1. β-Si3N4(0001) with 6.0 NH2 and 6.0 NH per nm², etch step (*N)2(*NH)Si(OCH3) + HF(g) + H2O(g) → (*N)2(*NH)SiF + CH3OH(g) + H2O(g) (HF replacing OCH3, with H2O as the proton's relay), 1.50 nm² cell: HSE06-D3(BJ)//r²SCAN+rVV10 with a ωB97M-V cluster correction (remark: r2SCAN+rVV10 missed its lab check on barriers; a lower path may exist) TS energy relative to isolated reactants 0.52 eV
2. Zr<sub>2</sub>Al<sub>2</sub>O<sub>7</sub> in non-crystalline form, reaction Zr-O + H2 → Zr-H + H-O of one molecule with one Zr-O bond, one representative scissile bond (2.16 Å), attacked Zr centre bound to 6 O, leaving-group O bound to 1 Al and 2 Zr at 117° and 125° to the scissile bond: r²SCAN+rVV10 (remark: barely checked against measurements; a learned potential made the glass; other bonds change too; probably about 0.2 eV too low, to judge by coupled cluster on molecules; the search is unsure in glasses with a metal; the attacked bond doesn't fully break) transition-state energy relative to the gas-phase molecule and pristine glass 2.44 eV, barrier height from the molecule's lowest-energy configuration adjacent to the bond 1.59 eV
3. GeSe in non-crystalline form, reaction Ge-Se + H2O → Ge-OH + H-Se of one molecule with one Ge-Se bond, min. found across such bonds: rev-vdW-DF2 on r²SCAN+rVV10 geometries (remark: barely checked against measurements; a learned potential made the glass; probably about 0.2 eV too low, to judge by coupled cluster on molecules) transition-state energy relative to the gas-phase molecule and pristine glass 0.40 eV
4. SiO<sub>2</sub> glass of ordinary density modelled by the bond-switching method, reaction Si-O + HCl → Si-Cl + H-O of one molecule with one Si-O bond, single typical site: bond length 1.62 Å, Si under attack with 4 O neighbors, departing O with 2 Si neighbors and a bond angle of 127°: r²SCAN+rVV10 (remark: barely checked against measurements; the glass is a bond-switching model; probably about 0.2 eV too low, to judge by coupled cluster on molecules; the highest of 2 saddles) transition-state energy relative to the gas-phase molecule and pristine glass 1.91 eV, barrier height from the molecule's lowest-energy configuration adjacent to the bond 2.24 eV
5. Si<sub>40</sub>C<sub>44</sub>H<sub>60</sub> model of a-SiC:H at 42 at% H, reaction Si-CH3 + H2S → Si-SH + CH4 of one molecule with one Si-CH3 bond, single typical site, bond length 1.86 Å, first shell of target Si: 4 C, of leaving C: 3 H and 1 Si, angles to the bond at C: 107°, 113°, 114°: r²SCAN on r²SCAN+rVV10 geometries (remark: barely checked against measurements; the glass is a bond-switching model; probably about 0.2 eV too low, to judge by coupled cluster on molecules; the highest of 2 saddles) transition-state energy relative to the gas-phase molecule and pristine glass 2.97 eV, barrier height from the molecule's lowest-energy configuration adjacent to the bond 2.61 eV
6. amorphous HfSiO4, reaction Si-O + HBr → Si-Br + H-O of one molecule with one Si-O bond, lowest found in a search over such bonds: r²SCAN+rVV10 (remark: barely checked against measurements; a learned potential made the glass; probably about 0.2 eV too low, to judge by coupled cluster on molecules; the search is unsure in glasses with a metal; the molecule may have easier ways to react; the attacked bond doesn't fully break; a higher saddle may lie on the way) transition-state energy relative to the gas-phase molecule and pristine glass 0.28 eV
7. (100) silicon with a 2×1 dimer reconstruction and every dimer atom singly H-terminated, etch step (*Si)2(*SiH)Si• + Cl2(g) → (*Si)2(*SiH)SiCl + Cl(g) (the dangling bond taking Cl from Cl2), simulation cell of 1.18 nm²: RPBE//r²SCAN+rVV10 (remark: r2SCAN+rVV10 missed its lab check on barriers; semilocal DFT tends to lower or remove radicals' barriers; without the halogen atom's spin-orbit coupling) TS energy relative to isolated reactants 0.24 eV
8. amorphous Hf2Si2O5N2, reaction Hf-N + H2 → Hf-H + H-N of one molecule with one Hf-N bond, at one 2.01 Å bond picked for a low transition state, with the attacked Hf bonded to 3 O and 2 N, and the leaving N to 4 Hf at angles of 96°, 103° and 151° to the bond: PBE0-D3(BJ) on r²SCAN+rVV10 geometries (remark: barely checked against measurements; a learned potential made the glass; probably about 0.2 eV too low, to judge by coupled cluster on molecules; the search is unsure in glasses with a metal; the attacked bond doesn't fully break) transition-state energy relative to the gas-phase molecule and pristine glass 0.44 eV, barrier height from the molecule's lowest-energy configuration adjacent to the bond 0.42 eV
9. H-containing amorphous SiOCN (11 at.% H, simulated as Si<sub>40</sub>O<sub>40</sub>N<sub>18</sub>C<sub>10</sub>H<sub>14</sub>), reaction Si-O + H2S → Si-SH + H-O of one molecule with one Si-O bond, at one 1.68 Å bond picked for a low product, with the attacked Si bonded to 2 O, 1 N and 1 C, and the leaving O to 2 Si at an angle of 153° to the bond: rev-vdW-DF2 on r²SCAN+rVV10 geometries (remark: barely checked against measurements; the glass is a bond-switching model; probably about 0.2 eV too low, to judge by coupled cluster on molecules) transition-state energy relative to the gas-phase molecule and pristine glass 1.41 eV, barrier height from the molecule's lowest-energy configuration adjacent to the bond 2.05 eV
10. amorphous Si4O5N2, reaction Si-O + H2 → Si-H + H-O of one molecule with one Si-O bond, lowest found in a search over such bonds: rev-vdW-DF2 on r²SCAN+rVV10 geometries (remark: barely checked against measurements; a learned potential made the glass; probably about 0.2 eV too low, to judge by coupled cluster on molecules) transition-state energy relative to the gas-phase molecule and pristine glass 1.45 eV
11. La<sub>2</sub>Si<sub>2</sub>O<sub>7</sub> in non-crystalline form, reaction Si-O + NH3 → Si-NH2 + H-O of one molecule with one Si-O bond, single reaction site chosen for low E<sub>product</sub>, 1.64 Å bond, first shell of attacked Si: 4 O, of leaving O: 1 Si and 2 La, θ at O = 86° and 165° relative to the bond: r²SCAN on r²SCAN+rVV10 geometries (remark: barely checked against measurements; a learned potential made the glass; other bonds change too; probably about 0.2 eV too low, to judge by coupled cluster on molecules; the search is unsure in glasses with a metal) transition-state energy relative to the gas-phase molecule and pristine glass 1.98 eV
12. a-SiOₓ (x = 1.5, Si<sub>44</sub>O<sub>66</sub> model), reaction Si-Si + H2 → Si-H + H-Si of one molecule with one Si-Si bond, breaking one 2.36 Å bond picked to give a low-energy transition state, where the target Si bonds to 2 O and 2 Si and the outgoing Si to 2 O and 2 Si, making angles of 97°, 115° and 117° with the bond being broken: PBE0-D3(BJ) on r²SCAN+rVV10 geometries (remark: barely checked against measurements; the glass is a bond-switching model; other bonds change too; probably about 0.2 eV too low, to judge by coupled cluster on molecules; the highest of 2 saddles) transition-state energy relative to the gas-phase molecule and pristine glass 1.76 eV, barrier height from the molecule's lowest-energy configuration adjacent to the bond 1.49 eV
13. HfO<sub>2</sub> in non-crystalline form, reaction Hf-O + H2S → Hf-SH + H-O of one molecule with one Hf-O bond, min. found across such bonds: r²SCAN+rVV10 (remark: barely checked against measurements; a learned potential made the glass; probably about 0.2 eV too low, to judge by coupled cluster on molecules; the search is unsure in glasses with a metal; the molecule may have easier ways to react; the attacked bond doesn't fully break; a higher saddle may lie on the way) transition-state energy relative to the gas-phase molecule and pristine glass 1.21 eV
14. a-SiOₓ (x = 1.75, Si<sub>40</sub>O<sub>70</sub> model), reaction Si-Si + HBr → Si-Br + H-Si of one molecule with one Si-Si bond, bond length 2.3 Å (site chosen for a low product energy), attacked Si bonded to 3 O and 1 Si, leaving Si bonded to 3 O and 1 Si, angles to the bond 110°, 110° and 111°: rev-vdW-DF2 on r²SCAN+rVV10 geometries (remark: barely checked against measurements; the glass is a bond-switching model; other bonds change too; probably about 0.2 eV too low, to judge by coupled cluster on molecules) transition-state energy relative to the gas-phase molecule and pristine glass 2.35 eV, barrier height from the molecule's lowest-energy configuration adjacent to the bond 1.20 eV
15. Si<sub>0.5</sub>Ge<sub>0.5</sub>(100)-(2×1) surface, each dimer atom capped by one Cl, etch step (*Ge)2(*GeCl)SiCl + Cl(g) → (*Ge)(*GeCl)SiCl2 + *Ge• (Cl• breaking the Si-Ge back bond, from the Si side), four-coordinate silicon site, initial bond distances 2.04 Å to chlorine and 2.38, 2.39 and 2.46 Å to germanium, 1.22 nm² cell: HSE06-D3(BJ)//r²SCAN+rVV10 with a ωB97M-V cluster correction (remark: r2SCAN+rVV10 missed its lab check on barriers; one random arrangement of the alloy; semilocal DFT tends to lower or remove radicals' barriers; the saddle may be that of another motion; without the halogen atom's spin-orbit coupling) transition state energy with respect to the separated reactants -0.18 eV
16. GeSe<sub>2</sub> in non-crystalline form, reaction Ge-Se + NH3 → Ge-NH2 + H-Se of one molecule with one Ge-Se bond, at one 2.4 Å bond picked for a low product, with the attacked Ge bonded to 4 Se, and the leaving Se to 1 Se and 1 Ge at an angle of 108° to the bond: r²SCAN+rVV10 (remark: barely checked against measurements; a learned potential made the glass; probably about 0.2 eV too low, to judge by coupled cluster on molecules; the highest of 2 saddles; a higher saddle may lie on the way) transition-state energy relative to the gas-phase molecule and pristine glass 0.53 eV, barrier height from the molecule's lowest-energy configuration adjacent to the bond 0.24 eV
17. porous organosilicate glass (SiCOH) with two methyl groups to three Si (modelled as Si27C18O45H54), reaction Si-CH3 + H2S → Si-SH + CH4 of one molecule with one Si-CH3 bond, at one 1.84 Å bond picked for a low product, with the attacked Si bonded to 3 O and 1 C, and the leaving C to 3 H and 1 Si at angles of 109°, 111° and 113° to the bond: rev-vdW-DF2 on r²SCAN+rVV10 geometries (remark: barely checked against measurements; the glass is a bond-switching model; probably about 0.2 eV too low, to judge by coupled cluster on molecules) transition-state energy relative to the gas-phase molecule and pristine glass 2.53 eV, barrier height from the molecule's lowest-energy configuration adjacent to the bond 2.84 eV
18. Ge(100)-(2×1) surface with every surface dimer terminated by one Cl per atom, etch step (*Ge)GeCl3 + Br(g) → *Ge• + GeBrCl3(g) (Br• breaking the last Ge-Ge back bond; once the site has reacted with 2 Cl2), surface area of 1.28 nm² per cell: RPBE//r²SCAN+rVV10 (remark: r2SCAN+rVV10 missed its lab check on barriers; includes the strain of a crowded layer; semilocal DFT tends to lower or remove radicals' barriers; without the halogen atom's spin-orbit coupling) transition state energy with respect to the separated reactants 0.48 eV
19. H-containing amorphous SiBCN (8 at.% H, simulated as Si<sub>28</sub>B<sub>24</sub>N<sub>54</sub>C<sub>8</sub>H<sub>10</sub>), reaction Si-C + CH3OH → Si-OCH3 + H-C of one molecule with one Si-C bond, 3-bond average, typical sites: r²SCAN+rVV10 (remark: barely checked against measurements; the glass is a bond-switching model; this glass's gap and easiest reactions may be those of defects; probably about 0.2 eV too low, to judge by coupled cluster on molecules; many such bonds gave no path; at some sites the attacked bond doesn't fully break) transition-state energy relative to the gas-phase molecule and pristine glass 3.77 eV
20. As<sub>2</sub>Se<sub>3</sub> in non-crystalline form, reaction Se-Se + H2 → Se-H + H-Se of one molecule with one Se-Se bond, at one 2.37 Å bond picked for a low product, with the attacked Se bonded to 1 Se and 1 As, and the leaving Se to 1 Se and 1 As at an angle of 97° to the bond: rev-vdW-DF2 on r²SCAN+rVV10 geometries (remark: barely checked against measurements; a learned potential made the glass; other bonds change too; probably about 0.2 eV too low, to judge by coupled cluster on molecules) transition-state energy relative to the gas-phase molecule and pristine glass 1.57 eV, barrier height from the molecule's lowest-energy configuration adjacent to the bond 1.34 eV
21. silicon-rich hydrogenated amorphous silicon nitride (SiN:H) with 13% H (modelled as Si52N56H16), reaction Si-Si + HCl → Si-Cl + H-Si of one molecule with one Si-Si bond, at one 2.41 Å bond picked as typical, with the attacked Si bonded to 1 H, 2 N and 1 Si, and the leaving Si to 3 N and 1 Si at angles of 107°, 110° and 111° to the bond: PBE0-D3(BJ) on r²SCAN+rVV10 geometries (remark: barely checked against measurements; the glass is a bond-switching model; other bonds change too; probably about 0.2 eV too low, to judge by coupled cluster on molecules) transition-state energy relative to the gas-phase molecule and pristine glass 2.18 eV, barrier height from the molecule's lowest-energy configuration adjacent to the bond 0.78 eV
22. amorphous InGaZnO4, reaction Zn-O + H2 → Zn-H + H-O of one molecule with one Zn-O bond, at one 2.06 Å bond picked as typical, with the attacked Zn bonded to 5 O, and the leaving O to 2 Zn and 2 In at angles of 84°, 115° and 138° to the bond: r²SCAN+rVV10 (remark: barely checked against measurements; a learned potential made the glass; probably about 0.2 eV too low, to judge by coupled cluster on molecules; the search is unsure in glasses with a metal; reducing the cations instead may be far more favourable) transition-state energy relative to the gas-phase molecule and pristine glass 1.46 eV, barrier height from the molecule's lowest-energy configuration adjacent to the bond 0.95 eV
23. FSG (SiOF) with 7 at.% F (modeled as Si<sub>36</sub>F<sub>8</sub>O<sub>68</sub>), reaction Si-O + H2S → Si-SH + H-O of one molecule with one Si-O bond, min. found across such bonds: r²SCAN on r²SCAN+rVV10 geometries (remark: barely checked against measurements; the glass is a bond-switching model; probably about 0.2 eV too low, to judge by coupled cluster on molecules) transition-state energy relative to the gas-phase molecule and pristine glass 1.59 eV
24. GeS<sub>2</sub> in non-crystalline form, reaction S-S + H2O → S-OH + H-S of one molecule with one S-S bond, reacting bond 2.06 Å long, chosen for a low transition-state energy, attacked atom S bonded to 1 S and 1 Ge, leaving atom S bonded to 1 S and 1 Ge, angle 100° to the bond: r²SCAN on r²SCAN+rVV10 geometries (remark: barely checked against measurements; a learned potential made the glass; other bonds change too; probably about 0.2 eV too low, to judge by coupled cluster on molecules; the highest of 2 saddles) transition-state energy relative to the gas-phase molecule and pristine glass 1.85 eV, barrier height from the molecule's lowest-energy configuration adjacent to the bond 2.15 eV